{"formula": "Ga5NP2As2", "sg": "Imm2, #44", "case": "neutral vacant phosphorus site, 30-atom simulation cell, with respect to the elemental phases", "xc": "PET-MAD-S 1.6 (machine-learned potential)", "E_form [eV]": 3.06}
{"formula": "LiCNS", "sg": "Pnma", "case": "neutral Li vacancy, 32-atom cell, from the pure elements", "xc": "DFT-PBEsol", "E_form [eV]": 3.57}
{"formula": "NbW3Se7Te", "sg": "P3m1", "case": "neutral Se vacancy (site 4 of 7), 48-atom cell, from the pure elements", "xc": "optB88-vdW", "remark": "doubtful: it includes the strain energy of another functional's geometry", "E_form [eV]": 2.41}
{"formula": "epsilon carbide (Fe3C)", "case": "neutral oxygen in an interstitial position, 24-atom simulation cell, with respect to the elemental phases", "xc": "DFT-r2SCAN", "E_form [eV]": -1.05}
{"formula": "Ca2Pt4Al3Si", "sg": "P-4m2", "case": "neutral Al-on-Pt antisite (site 1 of 3), 30-atom cell, from the pure elements", "xc": "DFT-r2SCAN", "E_form [eV]": 1.75}
{"formula": "Al4N2PAs", "sg": "P3m1, #156", "case": "neutral vacant nitrogen site (site 2 of 2), 32-atom simulation cell, with respect to the elemental phases", "xc": "PBEsol+D3(BJ)+SOC", "remark": "doubtful: it includes the strain energy of another functional's geometry", "E_form [eV]": 3.56}
{"formula": "VNi14Ga", "sg": "P4/mmm, #123", "case": "neutral hydrogen in an interstitial position, 32-atom simulation cell, with respect to the elemental phases", "xc": "MACE-MPA-0 (machine-learned potential)", "E_form [eV]": -0.11}
{"formula": "Ba5Sb3", "sg": "P63/mcm", "case": "neutral Sb vacancy, 32-atom cell, Sb-rich", "xc": "MS0", "remark": "doubtful: it includes the strain energy of another functional's geometry", "E_form [eV]": 3.31}
{"formula": "Nb5Cr4Al", "sg": "P4/mmm, #123", "case": "neutral vacant chromium site (site 1 of 2), 40-atom simulation cell, with respect to the elemental phases", "xc": "DFT-PBEsol", "E_form [eV]": 2.05}
{"formula": "K3Au3As2", "sg": "R-3m", "case": "neutral K vacancy (18-fold site), 32-atom cell, from the pure elements", "xc": "DFT (LDA)", "remark": "doubtful: it includes the strain energy of another functional's geometry", "E_form [eV]": 2.01}
{"formula": "Sr3CaAl8", "sg": "P3m1, #156", "case": "neutral vacant aluminum site (site 1 of 4), 36-atom simulation cell, with respect to the elemental phases", "xc": "DFT-HSE06", "remark": "doubtful: it includes the strain energy of another functional's geometry", "E_form [eV]": 1.35}
{"formula": "InGaF6", "sg": "P-31c, #163", "case": "neutral hydrogen in an interstitial position, 48-atom simulation cell, with respect to the elemental phases", "xc": "r2SCAN+D3(BJ)-ATM", "remark": "doubtful: it includes the strain energy of another functional's geometry", "E_form [eV]": 2.03}
{"formula": "Ni6GaAl5", "sg": "Cmmm, #65", "case": "neutral vacant aluminum site (site 3 of 3), 36-atom simulation cell, with respect to the elemental phases", "xc": "DFT-r2SCAN", "E_form [eV]": 2.82}
{"formula": "Ba3SrTa2O9", "sg": "P63/m", "case": "neutral Ta vacancy, 30-atom cell, from the pure elements", "xc": "SevenNet-0 (machine-learned potential)", "remark": "doubtful: the cell, or its vacuum, may be too small for this result", "E_form [eV]": 15.59}
{"formula": "La5Ir2Sn", "sg": "Fmmm", "case": "neutral Sn interstitial, 32-atom cell, from the pure elements", "xc": "DFT-HSE06", "remark": "doubtful: it includes the strain energy of another functional's geometry", "E_form [eV]": -0.42}
{"formula": "HfTa2Nb2C5", "sg": "R-3m, #166", "case": "neutral vacant hafnium site, 40-atom simulation cell, with respect to the elemental phases", "xc": "DFT-PBEsol", "E_form [eV]": 7.02}
{"formula": "ReSeTe", "case": "neutral tellurium-on-selenium antisite (site 2 of 2) in a sheet, 36-atom simulation cell, with respect to the elemental phases", "xc": "PET-OMat-S (machine-learned potential)", "E_form [eV]": 0.40}
{"formula": "ScMo2Fe9", "sg": "R-3m", "case": "neutral Mo vacancy, 36-atom cell, from the pure elements", "xc": "SevenNet-l3i5 (machine-learned potential)", "E_form [eV]": 2.47}
{"formula": "Ta3WC3", "sg": "R3m, #160", "case": "neutral tungsten self-interstitial, 28-atom simulation cell, with respect to the elemental phases", "xc": "OFR2", "remark": "doubtful: it includes the strain energy of another functional's geometry", "E_form [eV]": 9.32}
{"formula": "In3AlP2As2", "sg": "P3m1, #156", "case": "neutral vacant arsenic site (next to 4 In), 32-atom simulation cell, with respect to the elemental phases", "xc": "DFT-HSE06", "remark": "doubtful: it includes the strain energy of another functional's geometry", "E_form [eV]": 2.53}
{"formula": "PbCd3S4", "sg": "Pm, #6", "case": "neutral vacant cadmium site (site 1 of 3), 32-atom simulation cell, with respect to the elemental phases", "xc": "DFT-r2SCAN", "E_form [eV]": 3.19}
{"formula": "Pt3Sn4", "sg": "R-3m, #166", "case": "neutral vacant tin site (6-fold site), 28-atom supercell, Sn-rich conditions", "xc": "PET-MAD-S 1.6 (machine-learned potential)", "E_form [eV]": 2.31}
{"formula": "Ca2HfPt4Ga3", "sg": "P-4m2, #115", "case": "neutral hafnium self-interstitial, 30-atom simulation cell, with respect to the elemental phases", "xc": "PET-OMat-S (machine-learned potential)", "E_form [eV]": 2.41}
{"formula": "Hf4ZrTiN6", "sg": "P3", "case": "neutral Hf vacancy (site 1 of 2), 36-atom cell, from the pure elements", "xc": "PET-MAD-S 1.6 (machine-learned potential)", "E_form [eV]": 3.73}